First-principles data

Within transition-state theory on r²SCAN+rVV10, the reaction O-H* + Hf(NMe2)4 → O-Hf(NMe2)3* + HNMe2 (Hf(NMe2)4 = tetrakis(dimethylamido)hafnium) at a full inhibitor layer of hexamethyldisilazane (bound by SiMe3(NHSiMe3) + H* → SiC3H9* + SiC3H11N; 2.5 per nm²) on amorphous HfO2 with 6.7 OH per nm² (1.19 nm² cell, gas at 10 Pa) (remark: not checked against measurements; one patch of a glass that a learned potential made; the top may be a constrained point on the way into the layer; with estimated vibrations) is found to have an activation energy for reaction out of the adsorbed state from the Arrhenius equation at 250 °C of 1.47 eV, a log10 of the pre-exponential factor for the reaction from the adsorbed state in s⁻¹ at 250 °C of 9.8, a log10(k/s⁻¹) from the adsorbed state at 250 °C of -4.3 and a log10 of the reaction probability per surface collision at 250 °C of -16.7.